DFT results

crystal & symmetry & functional & density [g/cm³] \\
\hline
orthorhombic BaMgAs$_{2}$ & Fmm2 & r2SCAN+rVV10 & 4.79 \\
U(HPO3)2 & P-3m1 & r2SCAN+rVV10 & 4.44 \\